Calculations on Y-doped m-HfO2 (P21/c), 6.25 cat% Y, with 1.56% compensating O vacancies (clamped to the polar phase's (001) plane at -3% biaxial strain, in its own lowest orientation, one quasi-random Hf30Y2O63 cell) with r²SCAN+rVV10 (remark: not checked against measurements) yield an energy relative to the polar Pca21 film of -22.7 meV per formula unit.

Calculations on non-polar orthorhombic Hf0.5Zr0.5O2 (space group Pbcn) (clamped to the polar phase's (011) plane at +3% biaxial strain, in its own lowest orientation, one quasi-random Hf16Zr16O64 cell) with r2SCAN (remark: not checked against measurements) yield an energy relative to the polar Pca21 film of 29.6 meV per formula unit.